DFT results

Compound  Symmetry  System  Method  Result
PdZn3N  Pm-3m  on the lattice of PdCu3N  OFR2  N(E) within ~0.2 eV of EF 0.336 states/eV per atom
MoIr  Amm2  -  hybrid DFT (HSE06)  N(E) within ~0.2 eV of EF 0.535 states/eV per atom
LaPtGe3  I4mm  -  DFT (LDA)  N(E) within ~0.2 eV of EF 0.261 states/eV per atom
Sn3Se4Te2  P-3m1  -1.6% uniaxial strain along [11-20]  HSE06+D3(BJ)  N(E) within ~0.2 eV of EF 0.087 states/eV per atom; ΔE vs. the undeformed cell 1.526 meV/atom; tension-positive uniaxial stress -1.220 GPa